HoAsSe in Pnma, #62 | DFT-r2SCAN | mean Bader charge (Ho): 1.81 e | mean Bader charge (As): -0.57 e | mean Bader charge (Se): -1.25 e
Pr2TeS2 in P-3m1 | r2SCAN+rVV10 | mean Bader charge (Pr): 1.92 e | mean Bader charge (Te): -1.27 e | mean Bader charge (S): -1.29 e